Task: estimate the PBEsol result for volume diffusion of thorium in iridium (remark: the same calculation in r2SCAN missed its lab check).
Answer: relative energy of substitutional Th, referenced to the most stable Th state there 0.00 eV and energy of substitutional Th paired with an Ir-site vacancy, relative to the lowest-energy Th state there 0.73 eV